{"formula": "β-trisilicon tetranitride", "sg": "#176", "case": "Si-site Ir, most stable geometry for each charge state", "xc": "DD-r2SCAN", "remark": "not checked against measurements", "relaxation volume of the defect with charge 0 [Å3]": 6.3}
{"formula": "Ag", "sg": "Fm-3m", "case": "Pd on Ag's site next to a vacancy of Ag, in the lowest form on its migration path", "xc": "r²SCAN", "remark": "a rival form or path lies close; the same calculation in PBEsol missed its lab check", "V_rel [Å3]": -8.6}
{"formula": "w-aluminium nitride", "case": "defect pair of interstitial N and Al-site Si, most stable geometry for each charge state", "xc": "DD-r2SCAN", "remark": "the pair may not be bound; not checked against measurements", "relaxation volume (charge state +2, electron reservoir at the VBM) [Å3]": 9.1, "charge-state +2 relaxation volume, Fermi level pinned to the conduction band edge [Å3]": 23.1, "dΔE_f/dε for (001) in-plane biaxial strain (positive in tension), q = +2, ε_F = 0 at the VBM [meV/%]": -30, "strain derivative of the defect formation energy for uniaxial stress along [100] (tensile strain positive), charge state +2, E_F at the VBM, minimum over defect orientations [meV/%]": -45, "maximum strain derivative of the defect formation energy over orientations, uniaxial tension along [100], charge state +2, Fermi level at the VBM [meV/%]": 59}
{"formula": "bixbyite diindium trioxide", "sg": "#206", "case": "In-site Cu, most stable geometry for each charge state", "xc": "HSE", "remark": "not checked against measurements", "relaxation volume (charge state -1, electron reservoir at the VBM) [Å3]": -2.8, "charge-state -1 relaxation volume, Fermi level pinned to the conduction band edge [Å3]": -8.7}